| crystal | space group | theory | density of states effective mass for electrons [mₑ] | Nc at 300 K [cm⁻³] | energy distance to the next-lowest conduction band with the same spin orientation [eV] | energy separation to the opposite-spin conduction band minimum [eV] | effective mass of a hole (m*h) [mₑ] | m*_DOS,h [mₑ] |
|---|---|---|---|---|---|---|---|---|
| BaCa2MnCl8 | P2/m, no. 10 | r2SCAN+U+rVV10 | 2.2 | 8e+19 | 0.08 | 0.03 | 3.6 | 2.9 |
| K2HgUCl6 | R3, no. 146 | r2SCAN+U | 19 | 2e+21 | 0.48 | 1.03 | 6.6 | 4.1 |